Simulation summary

formula; space group; case; method; remark; result
orthorhombic LaNiAu2 intermetallic; Cmcm, no. 63; -; r2SCAN+rVV10; -; formation energy -0.61 eV per atom
Ti2In5; P4/mbm; (100) surface, 5.0 Å film; r2SCAN; -; "mean distance to the nearest neighbour 2.864 Å; distance between the film's outermost nuclei 4.496 Å; shortest distance between two atoms 2.859 Å"
MgPd2Cu; P4/mmm; -; r2SCAN; -; "lattice constant a 4.224 Å; lattice constant c 3.186 Å"
rhombohedral hafnium oxide (Hf4O); R-3, no. 148; neutral H at an interstitial site (H_i), supercell of 30 atoms; r2SCAN; -; largest shift of a host atom 0.095 Å
orthorhombic rhodium platinum germanide (RhPtGe2); Pmn2_1, no. 31; Co dopant on a Rh site (Co_Rh), 1-in-8 replacement; MACE-MPA-0 (machine-learned potential); -; substitution energy 0.79 eV
La2AgZn4Ge3; P-4m2; neutral Zn vacancy (site 3 of 3), 30-atom cell, from the pure elements; vdW-DF2; doubtful: it includes the strain energy of another functional's geometry; formation energy -0.51 eV
monoclinic Sc6As2PSb3; C2/m, no. 12; -; WC; -; calculated band gap 0.00 eV
rhombohedral Ga4N3P; R3m, no. 160; -; r2SCAN+SOC; -; density of states within about 0.4 eV of the Fermi level 0.048 states/eV per atom
tetragonal GaIn2PSb2; I-4m2, no. 119; (1 0 0) slab, 10.9 Å thick film; LDA; -; ionization potential 4.72 eV
monoclinic Bi3SeS3; P2_1/m, no. 11; -; PBEsol; -; density of states within about 0.4 eV of the Fermi level 0.265 states/eV per atom
hexagonal niobium tungsten molybdenum carbide (NbW4MoC6); P-6m2, no. 187; neutral vacant W site (Va_W) (site 2 of 2), 48 atoms per supercell, pure elements as reference; SG4; doubtful: it includes the strain energy of another functional's geometry; formation energy 6.53 eV
rhombohedral bismuth indate; R3c, no. 161; Ga dopant on an In site (Ga_In), 1-in-8 replacement; optB88-vdW; doubtful: it includes the strain energy of another functional's geometry; substitution energy -0.33 eV
tetragonal Sr2OPo; P4/nmm, no. 129; -; r2SCAN+D3(BJ); doubtful: it includes the strain energy of another functional's geometry; formation energy -2.44 eV per atom
hexagonal calcium monophosphide; P-62m, no. 189; Pb dopant on a P site (Pb_P) (site 1 of 2), 1-in-18 replacement; r2SCAN; -; substitution energy 2.58 eV
orthorhombic scandium nickel silicide (Sc2Ni2Si); Immm, no. 71; (1 0 0) slab, 7.8 Å thick film; LDA; -; density of states within about 0.2 eV of the Fermi level 0.825 states/eV per atom
monoclinic Sc2C3N6; C2/m, no. 12; neutral O at an interstitial site (O_i), 33 atoms per supercell, pure elements as reference; HSE06; doubtful: it includes the strain energy of another functional's geometry; formation energy 0.78 eV
rhombohedral indium gallium aluminum arsenide (In4GaAl2As7); R3m, no. 160; neutral F at an interstitial site (F_i), supercell of 42 atoms; r2SCAN; -; largest shift of a host atom 0.859 Å
TaW2Mo8; C2/m; (001) surface, 11.9 Å film; PBEsol; -; work function 4.05 eV
Ag2TeI4; I4/m; -; SCAN+rVV10; -; mean electron effective mass 0.65 electron masses
tetragonal YSc2Al intermetallic; P4mm, no. 99; (1 1 0) slab, 9.4 Å thick film; HSE06; -; calculated band gap 0.00 eV
monoclinic ordered MgZr0.5Ti0.5O3; P2_1/c, no. 14; -; PBEsol; doubtful: the cell and its end members may not have kept one structure; energy of mixing from MgTiO3 and MgZrO3 in the Pnma structure 12.94 meV/atom
monoclinic yttrium gallium telluride (Y2GaTe); C2/c, no. 15; Si dopant on a Ga site (Si_Ga), 1-in-10 replacement; SOGGA; doubtful: it includes the strain energy of another functional's geometry; substitution energy -0.53 eV
tetragonal Ti2CoCu intermetallic; P4mm, no. 99; (1 1 0) slab, 4.3 Å thick film; r2SCAN+rVV10; -; work function 4.26 eV
monoclinic ordered Zn1.5Cd0.5GePbAs4; C2, no. 5; -; r2SCAN; -; volume 25.2 Å³ per atom